Calculations on AlHfZn₁₁ in C2/m with r2SCAN yield a NN Zn–Zn separation of 2.51 Å, a first-neighbor distance r(Zn–Al) of 2.55 Å and a first-neighbor distance r(Hf–Zn) of 3.02 Å. Calculations on PdPt₄Sc₅ in P4/mmm with r2SCAN yield a number of 3d electrons per scandium atom in filled states of 1.8, a centroid of the occupied Sc 3d PDOS (EF = 0) of -2.98 eV, a number of 4d electrons per palladium atom in filled states of 9.3, a centroid of the occupied Pd 4d PDOS (EF = 0) of -3.59 eV, a number of 5d electrons per platinum atom in filled states of 9.0 and a centroid of the occupied Pt 5d PDOS (EF = 0) of -3.87 eV. With r2SCAN, we obtain for CuSi₂Ta in P4/nmm a mean atomic volume of 13.9 A^3/atom. Calculations on NiPt₃V₂ in Pmm2 with r2SCAN yield a density of states at the Fermi level with spin-orbit coupling of 0.64 per eV per atom and a cohesive energy per atom with spin-orbit coupling (SOC) of 5.40 eV atom⁻¹. With HSE06, we obtain for CoH₅Na₂ in P4/mmm a calculated smallest direct band-gap energy Eg,dir of 2.80 eV and a calculated electronic band gap Eg with SOC included of 2.66 eV. With r²SCAN+U, we obtain for K2BaPu3O12 in P-1 a hull distance of 67 meV atom⁻¹ and a D_calc of 6.01 g/cm³. Calculations on S₈Sc₅Zn in F-43m with r2SCAN yield a volume-specific absorption cross-section σ_abs/V of a small sphere in H₂O (400–700 nm) of 1.3 μm²/μm³ and a volume-specific absorption cross-section σ_abs/V of a small sphere in H₂O (700–1350 nm) of 2.2 μm²/μm³. With r²SCAN+rVV10, we obtain for As₂GeTe₆Tl₂ in P-3 a density of states at the Fermi level with spin-orbit coupling of 0.09 per eV per atom.